Computed values

Q: What does r2SCAN+U give for PbVF6 (P-1)?
A: The Pb 6s PDOS per atom integrated over occupied states is 1.9, the VBM-referenced center of mass of the occupied Pb 6s partial DOS is -5.60 eV, the Pb 6p PDOS per atom integrated over occupied states is 0.6, the VBM-referenced center of mass of the occupied Pb 6p partial DOS is -5.07 eV, the V 3d PDOS per atom integrated over occupied states is 2.7 and the VBM-referenced center of mass of the occupied V 3d partial DOS is -4.26 eV.

Q: What does HSE06 give for Ag3MoBr8 (C222)?
A: The max. abs. magnetic moment per Mo atom (within atomic spheres) is 2.09 μB, the max. abs. magnetic moment per Ag atom (within atomic spheres) is 0.27 μB and the max. abs. magnetic moment per Br atom (within atomic spheres) is 0.20 μB.

Task: estimate the r2SCAN+SOC result for C18H20MnN4O8 (P-1).
Answer: MAE density 0.010 MJ/m³, E_MAE 0.030 meV per magnetic atom and spin magnetisation 0.13 T

Q: What does r2SCAN+rVV10 give for RbGdMgTe3 (Cmcm)?
A: The main component V_zz of the EFG tensor at Rb is -0.23 ×10²¹ V/m², the Rb-site field-gradient asymmetry parameter is 0.43, the abs(C_Q) for Rb is 0.743 MHz, the maximum rubidium nuclear quadrupole resonance (NQR) frequency is 0.383 MHz, the main component V_zz of the EFG tensor at Gd is 6.94 ×10²¹ V/m² and the Gd-site field-gradient asymmetry parameter is 0.15.

Q: What does HSE06 give for Rb2NaRhCl6 (P-3m1)?
A: The theoretical minimum vertical gap between the valence and conduction bands is 3.46 eV and the theoretical band gap with SOC is 3.38 eV.

Q: What does r2SCAN shifted to the HSE06 gap+SOC give for Rb2PbI2F2 (I4/mmm)?
A: The n_⊥c (λ = 589 nm) is 1.87 and the refractive index along the c axis at 589 nm is 2.34.

Task: estimate the r2SCAN result for Y4PdCu3 (Pmm2).
Answer: imaginary dielectric function ε_2 (interband only) at 0.5 eV 65, imaginary dielectric function ε_2 (interband only) at 0.75 eV 56, imaginary dielectric function ε_2 (interband only) at 1 eV 39, imaginary dielectric function ε_2 (interband only) at 1.25 eV 29, imaginary dielectric function ε_2 (interband only) at 1.5 eV 22 and imaginary dielectric function ε_2 (interband only) at 2 eV 11

Task: estimate the r2SCAN result for Zr2Cu2Zn15 (R-3m).
Answer: maximum ρλ over the transport axes 19.0 ×10⁻¹⁶ Ω m²